First-principles data

With r2SCAN, we obtain for the recoil ejection of F from the surface of hydrogen-terminated silicon (110) surface (one H per topmost atom) after replacing 0.8 hydrogen atoms per square nanometer with fluorine (kick along the outward normal to the F atom, which has 1 F-Si bond to the surface and is outermost, 1.25 nm² cell at 0 K) (remark: Bader's method divides the host's own bonds unreliably) an average QTAIM charge of the Si atoms directly bonded to it before the impulse of 0.87 e.